Computed values

1. potassium graphite (C<sub>8</sub>K), structure optimized with r2SCAN, axes chosen so that c > b > a: HSE06 + Boltzmann transport with a constant relaxation time (remark: the same calculation in r2SCAN missed its lab check on Hall coefficients for a constant mean free path; a component's sign depends on the scattering that is assumed; so anisotropic that a polycrystal's value can lie far from the mean) weak-field ordinary Hall coefficient at 295 K with the magnetic field along the a axis -7.49 ×10⁻¹⁰ m³/C, initial slope dρ_H/dB of the ordinary Hall resistivity for B ∥ b at 295 K (negative if electron-like) 2.00 ×10⁻¹⁰ m³/C, low-field ordinary Hall coefficient R<sub>H</sub> at 295 K for B ∥ c 1.80 ×10⁻¹⁰ m³/C, ordinary Hall effect (OHE) coefficient averaged over orientations at 295 K (weak field, negative for electrons) -1.23 ×10⁻¹⁰ m³/C
2. the reaction SiCl3I* → SiCl3* + I* on Co/Si-terminated CoSi(100): r2SCAN+rVV10//rev-vdW-DF2 (remark: not checked against measurements; the slab's lower magnetic state isn't used) surface reaction energy ΔE, each adsorbate in its own cell -1.41 eV
3. protonation of adsorbed acac by CH<sub>3</sub>CH<sub>2</sub>OH* to form Hacac* and CH<sub>3</sub>CH<sub>2</sub>O* on Mo(110), Hacac: acetylacetone (enol), acac: acetylacetonate: harmonic transition-state theory on rev-vdW-DF2 (remark: this method missed its lab check on barriers; a lower minimum lies just before the saddle) log10 of the forward reaction rate per site in s⁻¹ at unit coverages and 200 °C 11.6, log10 of the forward reaction rate per site in s⁻¹ at unit coverages and 300 °C 11.7, log10 of the forward reaction rate per site in s⁻¹ at unit coverages and 400 °C 11.7
4. dissociation of adsorbed NCH<sub>2</sub>CHN into adsorbed CH<sub>2</sub>CHN and N on the Al/Ni-terminated NiAl(110) surface: harmonic transition-state theory on rev-vdW-DF2 (remark: this method missed its lab check on barriers) log10 of the forward rate constant in s⁻¹ at 200 °C -0.8, log10 of the forward rate constant in s⁻¹ at 300 °C 1.8, log10 of the forward rate constant in s⁻¹ at 400 °C 3.6, common logarithm of the rate constant of the back reaction in s⁻¹ per site, at 300 °C and unit coverages 2.4
5. clean Cu(100) surface after uptake of 3.9 N atoms/nm², reaction N(g) → N(surface), A = 1.01 nm² per surface cell: RPBE//r2SCAN+rVV10 (remark: r2SCAN+rVV10 missed its lab check) mean reaction energy between zero coverage and this coverage -4.21 eV
6. Si-Ge bond oxidation in SiGe (modeled as a SiH<sub>2</sub>(OH)-Ge(SiH<sub>3</sub>)<sub>3</sub> cluster) by peracetic acid (PAA) in aqueous solution, 3 additional explicit water molecules, 1 M etchant, stepwise oxidation: PBE0-D3(BJ)/SMD//B3LYP-D4 (remark: this method missed its lab check) G(reactant complex) − G(separated reactants) at 25 °C 13.4 kJ mol⁻¹, G(adduct intermediate) − G(separated reactants) at 25 °C 64.2 kJ mol⁻¹, G<sub>rel</sub> of TS2 (Ge–O formation, Si–Ge and O–O scission, 25 °C, zero at isolated reactants) 66.2 kJ mol⁻¹, product-complex free energy at 25 °C, referenced to the free reactants -402.0 kJ mol⁻¹
7. AsGa [#216], C dopant on the As sublattice at the Ga-core Lomer dislocation (pure edge), Burgers vector 1/2⟨110⟩, line along ⟨110⟩, glide plane (001), core structure: 5/7 ring, one defect per 16.0 Å of line: DFT (r2SCAN) (remark: this method missed its lab check in Si; includes the potential of a charged line, which depends on the cell; the crystal between the cell's cores is strongly sheared) binding energy to the dislocation (positive = attractive) at a Fermi level 0.24 eV above the VBM 0.55 eV, binding energy to the dislocation (positive = attractive) at a Fermi level 0.37 eV above the VBM 0.42 eV
8. the gas-phase dissociative electron attachment e⁻ + PMe2Ph → PMePh + CH3⁻: r2SCAN-D4//ωB97X-D3(BJ) (remark: not checked against measurements) minimum energy thermochemically required for the reaction at 0 K 2.77 eV
9. Ru(EtCp)(dmpd) adsorbed on Ru(10-11), dmpd: 2,4-dimethylpentadienyl: r2SCAN+rVV10//rev-vdW-DF2 (remark: the same calculation in rev-vdW-DF2 missed its lab check) E<sub>ads</sub> (negative if bound) -2.29 eV, formation energy (reference species: Ru(s), CH<sub>4</sub>(g), H<sub>2</sub>(g)) 13.50 eV
10. hydroxylated monoclinic HfO2(-111), with 2.3 terminal OH and 2.3 bridging OH per nm², surface Hf atom (bonded to 6 O, and to O of the adsorbate; 1.6 Å below the adsorbate-free surface's top heavy atom) beside the adsorbed product of the step O-Hf(NEtMe)3* + H2O → O-Hf(NEtMe)2(OH)* + HNEtMe (earlier: Hf(NEtMe)4 binds at O-H and loses NEtMe as HNEtMe), coverage 0.76 per nm²: HSE06 ΔSCF on r2SCAN+rVV10 geometries (remark: its lab check passed, but had no case like this; the product may have lower forms; less sure for a transition metal in a compound) hafnium 4f7/2 core-electron binding energy shift (ΔCEBE) from the same level in the substrate 0.17 eV
11. isolated neutral N–Au atom pair, lowest electronic state found, classical scattering, repulsive part of the potential, N projectile on a stationary Au target, lab-frame energy: scalar-relativistic r2SCAN (remark: not checked against measurements) nuclear stopping cross-section S<sub>n</sub>(E) at E = 107 eV 37.6 eV Å², nuclear stopping cross-section S<sub>n</sub>(E) at E = 321 eV 69.4 eV Å², nuclear stopping cross-section S<sub>n</sub>(E) at E = 1071 eV 121 eV Å², nuclear stopping cross-section S<sub>n</sub>(E) at E = 3213 eV 173 eV Å²
12. InGaZnO<sub>4</sub> in the amorphous phase, H atom (neighbours Zn at 1.90 Å (which has 4 O), In at 1.91 Å (4 O); nearest O at 2.70 and 2.75 Å) at an O vacancy holding one H (charge +1; as H on metal; the missing O was bonded to 1 In, 2 Ga and 1 Zn; nearest metals Zn at 2.0 Å, Ga at 2.2 Å, In at 2.3 Å, Zn at 3.3 Å and Ga at 3.4 Å): DFT (r2SCAN) (remark: such values missed their lab check, which had only other elements; a learned potential made the glass; includes a lasting rearrangement of the glass) electric quadrupole coupling constant C_Q of the ²H nucleus 0.046 MHz, quadrupolar asymmetry parameter η<sub>Q</sub> 0.10
13. amorphous In-Zn oxide (In:Zn = 1:3), Zn atom (bonded to 4 O at 1.99 to 2.01 Å), defect-free, quenched sample 2: HSE06 on r2SCAN geometries (remark: such values missed their lab check; a learned potential made the glass) nuclear quadrupole coupling constant C_Q of ⁶⁷Zn -12.9 MHz
14. reaction tmm* → CH2C(CH)CH2* + H* on Si-terminated tetragonal MoSi2(112), tmm: trimethylenemethane: r2SCAN+rVV10//rev-vdW-DF2 (remark: the same calculation in rev-vdW-DF2 missed its lab check) intrinsic activation energy of the surface step, from the adsorbed reactant 1.25 eV
15. otherwise H-covered Ge(001)-2×1, reaction GeH2(g) → GeH2* (addition to dangling bonds; the Ge atom bridges the two sites) at the two atoms of one dimer (bare Ge and bare Ge), 2.56 nm² cell: r2SCAN+rVV10 length after reaction of the shorter of the two Ge-Ge bonds formed 2.43 Å, product Ge-Ge bond distance (longer of the two bonds formed) 2.43 Å
16. unsupported (001) nanosheet comprising 5 cationic layers of t-Hf<sub>0.5</sub>Zr<sub>0.5</sub>O<sub>2</sub> (P42/nmc), orientation given in the axes of a 3.6 × 3.6 × 5.2 Å cell, Hf planes alternating with Zr planes, both faces clean: one-shot HSE06 on r2SCAN+rVV10 orbitals and geometries (remark: not checked against measurements; the k-mesh can miss a band edge) ionization energy averaged over both surfaces 8.39 eV, electron affinity averaged over both surfaces 3.08 eV, calculated energy gap (counting any surface states) 5.31 eV